First-principles data

Within r2SCAN, tetragonal Ti3Ni4Sb4 [#121] is found to have an averaged LO-phonon energy ELO of 35 meV.

Within r2SCAN, monoclinic YAg2BiS4 [#10] is found to have an averaged LO-phonon energy ELO of 25 meV.